{"formula": "MoSi4Ti", "sg": "#12", "xc": "rev-vdW-DF2", "remark": "doubtful: it includes the strain energy of another functional's geometry", "formation energy [eV atom⁻¹]": -0.4}
{"formula": "Ba2Se6TiZr", "sg": "#225", "xc": "DFT-HSE06", "remark": "doubtful: it includes the strain energy of another functional's geometry", "formation energy [eV atom⁻¹]": -1.7}
{"formula": "ScRh2Ag", "sg": "P4/mmm", "xc": "BEEF-vdW", "formation energy [eV atom⁻¹]": -0.4}
{"formula": "MgMoN2", "sg": "P63/mmc", "xc": "DFT-r2SCAN", "formation energy [eV atom⁻¹]": -1.1}